With r2SCAN+SOC, we obtain for Ti substituting for Hf (14-fold site) in Hf3P (I-4) (4.17% Ti) a D(E) averaged from about 0.4 eV below to about 0.4 eV above EF of 0.631 states/eV per atom.
With GGA-PBEsol, we obtain for Hg₈N₄ICl₃ (P3̄m1) a K0 of 59 GPa.
With GGA-PBEsol, we obtain for a ruthenium-for-indium substitution in 3R-copper indium oxide (1 of 7 replaced) a calculated E_LUMO − E_HOMO of 0.000 eV.
Calculations on a neutral oxygen monovacancy (site 3 of 4) in cobalt pyrophosphate (P2₁/c) (periodic cell with 44 atoms) with PBEsol+DMFT (remark: not the ground state) yield a largest screened d-shell local moment in the paramagnetic phase of 2.917 μ_B and a largest instantaneous d-electron local moment of 2.932 μ_B.
Calculations on LiSnS₂(112̄0) surface (R3̄m) (film thickness 9.4 Å) with GGA-PBEsol yield a D(E) averaged from about 0.2 eV below to about 0.2 eV above EF of 0.176 states/eV per atom.
Calculations on a zirconium-for-calcium substitution in CaRuNiSi₂ (I4̄m2) (1 of 5 replaced) with r²SCAN yield a substitutional energy of -0.1 eV.
With GGA-PBEsol, we obtain for a neutral bromine monovacancy in barium tetrafluorobromate (I4̄) (44-site supercell, all Δμ = 0 relative to the elemental phases) a formation energy of 5.2 eV.
With r2SCAN-L, we obtain for HfPd₁₄Ag (P4/mmm) a D(E) averaged from about 0.4 eV below to about 0.4 eV above EF of 1.107 states/eV per atom.
With HSE, we obtain for Hg substituting for Ga (site 2 of 3) in Ga3Al5As7Sb (Cm) (1 in 6) a calculated maximum bandgap in the neighbourhood of the Fermi energy of 1.233 eV and a calculated E_LUMO − E_HOMO of 0.000 eV.
With r²SCAN, we obtain for Sc₂Au₄ZnGa(112̄0) surface (R3̄m) (film thickness 4.6 Å) a surface energy per unit area of 1.1 J m⁻².
With HSE, we obtain for Ti₄SnN₂O (P6̄m2) a calculated bandgap energy of 0.0 eV.
Calculations on a tantalum-for-selenium substitution (site 1 of 2) in gamma-gallium selenide (Ta doping level: 12.5%) with LDA (remark: doubtful) yield a cell spin magnetic moment of 0.000 μ_B and a maximum spin magnetic moment on a single atom of 0.000 μ_B.